According to transition-state theory on optB88-vdW//r2SCAN+rVV10, the reaction [C6H17N2Si]* + Mo(MeCp)(CO)2(NO) → [C6H17N2Si]Mo(MeCp)(CO)(NO)* + CO (Mo(MeCp)(CO)2(NO) = dicarbonyl(methylcyclopentadienyl)(nitrosyl)molybdenum) at a full inhibitor layer of bis(dimethylamino)dimethylsilane (bound by SiMe2(NMe2)2 → SiC6H17N2* + ½ H2; 2.0 per nm²) on bare molybdenum(110) (1.54 nm² supercell, gas pressure 10 Pa) (remark: not checked against measurements; an unconfirmed saddle; the separated products may be too high; with estimated vibrations) has a log10(r_net / s⁻¹) per site at 150 °C, competing reactions neglected of -20.7, a log10(r_net / s⁻¹) per site at 250 °C, competing reactions neglected of -17.6 and a log10(r_net / s⁻¹) per site at 350 °C, competing reactions neglected of -15.4.
According to transition-state theory on optB88-vdW//r2SCAN+rVV10, the reaction O-H* + Ru(EtCp)2 → O-Ru(EtCp)* + EtCpH (Ru(EtCp)2 = bis(ethylcyclopentadienyl)ruthenium) at a full inhibitor layer of aniline (bound by aniline + OH* → C6H6N* + H2O; 4.9 per nm²), less one molecule per cell, on hydroxylated (0001) face of hexagonal wurtzite ZnO with OH in bridging positions at 5.6 groups per nm² (1.44 nm² supercell, gas pressure 10 Pa) (remark: not checked against measurements; from a constrained structure, not a true saddle; the polar slab has an unscreened field; with estimated vibrations) has an Arrhenius activation energy of the surface reaction starting from the adsorbed state at 250 °C of 5.52 eV, a log10 of the surface reaction rate constant relative to the adsorbed state, k in s⁻¹, T = 250 °C of -40.2 and a log10 of the reaction probability at 250 °C of -51.0.